At the level of a mean-field microkinetic model on optB88-vdW//rev-vdW-DF2 (worse than guessing on published processes), thermal ALD of Ir on Ir(211) using CpIr(1,3-butadiene) and O3 (doses: 10 Pa for 2 s then 100 Pa for 10 s, with 5 s purges) (remark: this model missed its lab check; every site acts as a step edge in the model; the precursor already loosens a ligand as it lands; the model has no sink for the precursor's carbon, so any that stays limits growth; crowding rests on a rough rule; saturation is unsure, as dense layers rebuild the surface; no growth of Ir, with solid IrO2 favoured; that may be false, as this functional puts deposition too far uphill) shows a net Ir growth per cycle (100 °C) of 0.00 atoms/nm².